DFT results

FrKI2 (R-3m), (10-10) surface, 9.0 Å film by DFT (PBEsol) → surface energy per unit area 0.19 J/m^2